Calculated properties

## cubic Al (Fm-3m, cubic), brittle cleavage along a (111) sheet of W solutes occupying Al lattice sites, Γ_W = 3.63 nm⁻² (1 per 4 primitive 2D cells), cell charge q = 0, cleaved between atomic planes spaced by 2.30 Å
r2SCAN results
remark: not checked against measurements
change in the rigid work of separation per W atom (from the pure crystal's): 0.76 eV
peak traction (in rigid separation): 16.9 GPa
relative change in the peak traction (from the pure crystal's): 24.4 %